Calculated properties

Calculations on the (001) face of orthorhombic Nb3N (Pnma, no. 62) (slab thickness = 8.1 Å) with r2SCAN+SOC yield a density of electronic states g(E) within roughly 0.2 eV on either side of the Fermi level of 0.720 states/eV per atom.

Calculations on a lead dopant on an iron site (Pb_Fe) in orthorhombic CoCrFeO4 (Imma, no. 74) (1 in every 4 substituted) with DFT-PBEsol (remark: not the ground state; doubtful) yield an energy of substitution of 1.3 eV.